{"compound": "Ti3Si", "space_group": "P42/n", "method": "r2SCAN", "magnetic moment per atom [μB/atom]": 0.0}
{"compound": "In3As2", "space_group": "P-3m1, #164", "method": "r2SCAN+rVV10", "magnetic moment per atom [μB/atom]": 0.0}
{"compound": "ZrSr6O8", "space_group": "Fm-3m, #225", "system": "Na_Sr defect", "method": "r2SCAN, against HSE06's band edges", "depth of the defect's deepest level from the nearer band edge [eV]": 1.09, "dopant acceptor ionisation energy from the valence-band edge [eV]": 1.09}
{"compound": "Ti12Li8B32F", "space_group": "R-3m, #166", "method": "r2SCAN", "E_f [eV atom⁻¹]": -0.9}
{"compound": "Be3PbO4", "space_group": "Ama2, #40", "method": "DD-r2SCANH with spin-orbit coupling", "calculated bandgap energy [eV]": 4.7}
{"compound": "VTa3N4(10-12) surface", "space_group": "P-6m2, #187", "method": "r2SCAN", "surface energy [J/m2]": 3.0}
{"compound": "ThNi15Y16O56", "space_group": "R-3m, #166", "method": "r2SCAN+U", "E_f [eV atom⁻¹]": -2.3}
{"compound": "Li2CaGeO4", "space_group": "I-42m", "system": "interstitial Li", "method": "r2SCAN", "Li–host binding energy for a single guest atom [eV]": -1.70, "voltage on addition of one Li atom [V]": -1.70, "relaxation volume of one Li interstitial [Å³]": 37.0, "change in total magnetization of the cell upon insertion of one Li atom [μB]": 1}
{"compound": "SbAs3O9", "space_group": "P21/c", "method": "HSEsol", "magnetic moment per atom [μB/atom]": 0.0}
{"compound": "La3Cu2Sb4", "space_group": "I-42d", "method": "r2SCAN", "magnetic moment per atom [μB/atom]": 0.0}
{"compound": "Zn2AuSc3N", "space_group": "Fd-3m, #227", "method": "r2SCAN", "atomic volume [Å³/atom]": 16}
{"compound": "2H-silicon carbide(21-30) surface", "space_group": "P6_3mc, #186", "method": "r2SCAN", "surface energy [J/m2]": 2.8, "experiment": "SiC (phase not stated): mean surface energy = 2.8 J/m² (ceramic)"}
{"compound": "Hf31RuO64", "space_group": "Cm", "method": "r2SCAN", "E_f [eV atom⁻¹]": -3.7}
{"compound": "LaN2", "space_group": "C2/c", "system": "(111) surface", "method": "r2SCAN", "r2SCAN molecular adsorption energy of H2 [eV]": -0.13}
{"compound": "BiPb2TlCs4F12", "space_group": "P2_1/m, #11", "method": "HSE06", "magnetic moment per atom [μB/atom]": 0.0}
{"compound": "Ba3KSbTe2(22-1) surface", "space_group": "Cc, #9", "method": "r2SCAN+rVV10", "remark": "perhaps lowered by a distortion", "surface energy [J/m2]": 0.6}